Simulation summary

Calculations on Zr2PdPt (Pmn21) with r²SCAN yield a palladium electric field gradient (Vzz) of 8.94 ×10²¹ V/m², a palladium electric field gradient (EFG) asymmetry parameter of 0.11, an absolute value of the nuclear quadrupole coupling constant of palladium of 143 MHz and a highest zero-field quadrupole resonance frequency of the Pd nuclei of 42.7 MHz.
With r²SCAN, we obtain for InGa2AlS6 (C2/c) a formation energy per atom of -0.9 eV atom⁻¹.
With r²SCAN, we obtain for beta-Cu2V2O7 (C2/c) a bulk modulus divided by modulus of rigidity of 2.64, a longitudinal acoustic velocity of 5.58 km s⁻¹, a speed of sound (transverse waves) of 2.80 km s⁻¹, an average speed of sound of 3.14 km s⁻¹, a ΘD of 394 K and a minimal lattice thermal conductivity (k_min) of 1.1 W m⁻¹ K⁻¹.
With r²SCAN, we obtain for CuCrZrS4 (P2/m) a formation energy relative to the convex hull of 85 meV per atom, an atomization energy per atom of 4.71 eV atom⁻¹ and a ρ of 4.36 g/cc.
Calculations on Na2Ba6Mn2Ru2O17 (P63/mmc) with HSE06 yield a highest Mn on-site moment magnitude within atom-centered spheres of 1.55 μ_B, a highest Ru on-site moment magnitude within atom-centered spheres of 1.49 μ_B and a highest O on-site moment magnitude within atom-centered spheres of 0.20 μ_B.
With r2SCAN+rVV10, we obtain for Cs2BeSnTe4 (Fddd) a formation energy per atom of -0.7 eV atom⁻¹.
Calculations on LaAg4Sn (F-43m) with r²SCAN yield a lanthanum 5d occupation number per atom of 2.3, a La 5d-band center vs. EF (occupied states) of -3.19 eV, a lanthanum 4f occupation number per atom of 0.2, a La 4f-band center vs. EF (occupied states) of -2.17 eV, a silver 4d occupation number per atom of 9.8 and an Ag 4d-band center vs. EF (occupied states) of -5.42 eV.
Calculations on SrBiMn2O6 (I4mm) with r2SCAN+U yield an absolute value of the nuclear quadrupole coupling constant of bismuth of 285 MHz, a highest zero-field quadrupole resonance frequency of the Bi nuclei of 47.5 MHz, a manganese electric field gradient (Vzz) of 0.74 ×10²¹ V/m², a manganese electric field gradient (EFG) asymmetry parameter of 0.56, an absolute value of the nuclear quadrupole coupling constant of manganese of 5.93 MHz and a highest zero-field quadrupole resonance frequency of the Mn nuclei of 1.69 MHz.
Calculations on Sn-119 Mossbauer data on Pt2SnSb3 (Pm) with r²SCAN yield a Sn isomer shift relative to CaSnO3 or SnO2 of 2.05 mm/s, a Sn Mössbauer ΔEQ of 0.87 mm/s, a tin electric field gradient (Vzz) of -10.4 ×10²¹ V/m² and a tin electric field gradient (EFG) asymmetry parameter of 0.19.
Calculations on Ag2VSe4 (P-42m) with r2SCAN+rVV10 yield an ε2 at 3 eV excluding the intraband (Drude) term of 5.3 and an ε2 at 5 eV excluding the intraband (Drude) term of 5.6.
Calculations on Na2Al2Se3 (C2/m) with r2SCAN + SOC yield a bandgap (r2SCAN, SOC included) of 2.23 eV.
Calculations on C5H6OS (P212121) with HSE06 yield a calculated lowest direct bandgap of 4.56 eV and a calculated SOC-corrected band gap of 4.51 eV.